First-principles data

rev-vdW-DF2 predicts that HCHO* dissociation to CH2* + O* at the (110) surface of molybdenum (remark: not checked against measurements) has a reaction energy for separately adsorbed reactants and products of -1.52 eV. optB88-vdW//rev-vdW-DF2 gives the CH2CH + O → C2H2 + OH reaction with all species adsorbed on Ru(0001) (remark: not checked against measurements) a reaction energy for separately adsorbed reactants and products of 0.25 eV.